| Compound | Symmetry | System | Functional | Remark | Energy of formation [eV/atom] |
|---|---|---|---|---|---|
| BaSrZn<sub>6</sub>In | P-3m1 | ordered, space group P-3m1, 100% unlike pairs | HSE06 | doubtful: it includes the strain energy of another functional's geometry | -0.2 |